First-principles data

AlP3Sc2 in P-6m2, at 10 GPa
functional: r²SCAN
calculated bandgap: 0.00 eV

Ge4HfN8Si in C2/m, -1.5% axial strain in the [001] direction
functional: HSE06@PBE
calculated bandgap: 2.25 eV

O7Sc3Ta in C2221, (001) in-plane biaxial strain of -1%
functional: GGA-PBE
calculated bandgap: 3.42 eV

CdCrSi in C2, using the PbCrSi cell parameters
functional: GGA-PBEsol
remark: doubtful
calculated bandgap: 0.00 eV

HfSSe in P-3m1, (0001) in-plane biaxial strain of -1.5%
functional: PBEsol0
calculated bandgap: 1.14 eV

rutile tin dioxide, +1.5% shear deformation between [100] and [001]
functional: LDA
calculated bandgap: 0.52 eV
observed: unstrained SnO2 (tetragonal, P42/mnm): band gap = 3.6 eV

As4Mo3Ta in P-6m2, +2% axial strain in the [0001] direction
functional: GGA-PBE
calculated bandgap: 0.00 eV

ordered In0.5Al0.5Sb in P3m1, +1.5% axial strain in the [11-20] direction
functional: HSE06@PBE
calculated bandgap: 0.90 eV

PbHg6S7 in R3m, on the lattice of PbCd6S7
functional: GGA-PBE
calculated bandgap: 0.00 eV

AsIrPPb in P3m1, (0001) in-plane biaxial strain of +1%
functional: GGA-PBEsol
calculated bandgap: 0.00 eV

GeN2OSi in P21, (010) in-plane biaxial strain of -1.5%
functional: HSE06@PBE
calculated bandgap: 5.49 eV

RbKAs2F12 in P-1, -0.8% biaxial strain in the (001) plane
functional: HSE06@PBE
calculated bandgap: 7.80 eV

Ba2ScNbO6 in Pmm2
functional: GGA-PBEsol
calculated bandgap: 1.08 eV

ordered Zn0.5Cd0.5SnO3 in R3, +1.2% axial strain in the [0001] direction
functional: GGA-PBE
calculated bandgap: 1.11 eV

ordered Sc0.5Ga0.5N in P4/mmm
functional: MS2
calculated bandgap: 0.00 eV

rutile GeO2 in P42/mnm
functional: GGA-PBEsol
calculated bandgap: 1.56 eV
observed: band gap = 4.68 eV (rutile)